compound  symmetry  theory  result
Sr2ScO3  Immm  r2SCAN  density 4.63 g/cm^3; energy relative to the most stable decomposition products 85 meV atom⁻¹; cohesive energy of the solid 5.72 eV/atom; N(EF) 0.09 per eV per atom
Ta3Ru4  R-3  r2SCAN  volume per atom 15.5 Å³/atom